DFT results

pair of bare Co(0001) and, as its reference, amorphous SiO2 with 4.1 OH/nm², initial uptake of HfCl4 after the inhibitor (dimethylamino)trimethylsilane (100 Pa; a layer with a one-molecule gap in each cell wherever it stays), precursor pressure at the surface 10 Pa / transition-state theory on r2SCAN+rVV10 (no better than guessing on published processes) (remark: this method missed its lab check on sticking probabilities; first steps on ideal surfaces, not a film's selectivity; one patch of a glass that a learned potential made; the slab has a lower form; this approach missed its lab check on selectivity; uptake on Co(0001) may be too high; uptake on SiO2 may be too high) / log10 of the uptake selectivity for Co(0001) over SiO2 (ratio of rates) at 150 °C: 1.5 / log10 of the uptake selectivity for Co(0001) over SiO2 (ratio of rates) at 250 °C: 2.0